First-principles data

B$_{2}$H$_{6}$ adsorbed on silicon (100)-(2×1) with one NH$_{2}$ and one H on every dimer, the NH$_{2}$ groups lined up on the same side of the row (0.85 intact molecules per nm²) was studied in r2SCAN+rVV10, where its Bader charge on the adsorbate (net, positive for electron loss) equals -0.03 e and its adsorption-induced vacuum level shift equals 0.07 eV.

the CF$_{3}$ adsorbate on Ir(111) was studied in rev-vdW-DF2, where its Bader charge on the adsorbate (net) equals -0.33 e, its ΔΦ$_{ads}$ at an area of 1.03 nm² per adsorbate equals 0.37 eV and its highest harmonic wavenumber of the adsorbate equals 980 cm-1.

Within rev-vdW-DF2, CH2CHCH2O adsorbed on Ru(0001) is found to have a Bader charge on the adsorbate (net) of -0.78 e, a ΔΦ$_{ads}$ at an area of 1.02 nm² per adsorbate of -0.72 eV and a highest harmonic wavenumber of the adsorbate of 3023 cm-1.

NO adsorbed on hydroxylated anatase TiO2(001), with 4.7 terminal OH per nm² (coverage 0.78 per nm², intact) was studied in r2SCAN+rVV10 (remark: the real surface's reconstruction is left out), where its Bader charge on the adsorbate (net, positive for electron loss) equals 0.04 e, its adsorption-induced vacuum level shift equals -0.16 eV and its absolute value of the Hirshfeld magnetic moment on the adsorbate equals 0.87 μ_B.

Within rev-vdW-DF2, SiH on Si/Rh(211) at an Si precoverage of 20.6 atoms/nm² (1.07 nm² surface supercell) (remark: the surface itself rearranges; the layer rearranges into a lower form than its reference; the layer has a lower arrangement that the search missed) is found to have a Bader charge on the adsorbate (net) of -0.01 e, a work function shift upon adsorption of -0.10 eV and a highest harmonic wavenumber of the adsorbate of 2100 cm-1.

Si(nPr)(OMe)3 adsorbed on 4H-SiC(0001), with one OH on each top Si atom (0.56 intact molecules per nm²) was studied in r2SCAN+rVV10 (remark: an idealized termination), where its Bader charge on the adsorbate (net, positive for electron loss) equals 0.04 e and its adsorption-induced vacuum level shift equals -0.44 eV.

Within rev-vdW-DF2, adsorbed HCl on CoSi(100) (mixed Co/Si termination, Cl precoverage 8.5 nm⁻²) (1.17 nm² surface supercell) (remark: the surface itself rearranges) is found to have a Bader charge on the adsorbate (net) of -0.01 e, a work function shift upon adsorption of 0.25 eV and a highest harmonic wavenumber of the adsorbate of 2722 cm-1.

atomic Cl adsorbed on TiN(111), with a full layer of O in the places of the next N, and H on one O in three (coverage of 1.08 nm⁻²) was studied in r2SCAN+rVV10 (remark: an idealized termination; a bond of the surface opens), where its Bader charge on the adsorbate (net, positive for electron loss) equals -0.61 e, its Δφ upon adsorption equals 0.44 eV and its absolute value of the Hirshfeld magnetic moment on the adsorbate equals 0.00 μ_B.

Within rev-vdW-DF2, AlF2 adsorbed on Mo(110) is found to have a Bader charge on the adsorbate (net) of -0.12 e, a ΔΦ$_{ads}$ at an area of 1.12 nm² per adsorbate of 0.61 eV and a highest harmonic wavenumber of the adsorbate of 811 cm-1.

Al(C$_{2}$H$_{5}$)* on Al/Co-terminated CoAl(110) was studied in rev-vdW-DF2, where its Bader charge on the adsorbate (net) equals 0.89 e, its ΔΦ$_{ads}$ at an area of 0.91 nm² per adsorbate equals -0.33 eV and its highest harmonic wavenumber of the adsorbate equals 2992 cm-1.

Within rev-vdW-DF2, CHCHCHC adsorbed on Si-terminated CoSi2(111) is found to have a Bader charge on the adsorbate (net) of -1.65 e, a ΔΦ$_{ads}$ at an area of 1.12 nm² per adsorbate of -0.48 eV and a highest harmonic wavenumber of the adsorbate of 3047 cm-1.

Within r2SCAN+rVV10, C$_{2}$H$_{6}$ on p(2×1)-O/W(110), 0.5 ML O in threefold hollows (0.88 intact molecules per nm²) is found to have a Bader charge on the adsorbate (net, positive for electron loss) of -0.01 e and a Δφ upon adsorption of -0.23 eV.

TiCpCl2 adsorbed on Si-terminated C54-TiSi2(111) precovered with 18.4 Si per nm² (1.36 nm² surface supercell) was studied in rev-vdW-DF2 (remark: the surface itself rearranges; the layer rearranges into a lower form than its reference; an adsorbed state may be short-lived; the layer is metastable), where its Bader charge on the adsorbate (net) equals 0.07 e, its work function shift upon adsorption equals -0.09 eV and its highest harmonic wavenumber of the adsorbate equals 3162 cm-1.

Within rev-vdW-DF2, Ni(CH3C(CH2)CH3)Cl adsorbed on Al/Ni-terminated NiAl(110) is found to have a Bader charge on the adsorbate (net) of -0.89 e, a ΔΦ$_{ads}$ at an area of 0.94 nm² per adsorbate of -0.53 eV and a highest harmonic wavenumber of the adsorbate of 3046 cm-1.

GeCl4 adsorbed on hydroxylated monoclinic ZrO2(-111), with 4.5 bridging OH per nm² (coverage 0.75 per nm², intact) was studied in r2SCAN+rVV10 (remark: a bond of the surface opens), where its Bader charge on the adsorbate (net, positive for electron loss) equals -0.26 e and its adsorption-induced vacuum level shift equals 1.01 eV.

Mn(MeCp)(CO)3 adsorbed on α-cristobalite SiO2(101) with 4.9 single silanols per nm² (0.61 intact molecules per nm²) was studied in r2SCAN+rVV10, where its Bader charge on the adsorbate (net, positive for electron loss) equals 0.00 e and its adsorption-induced vacuum level shift equals 0.05 eV.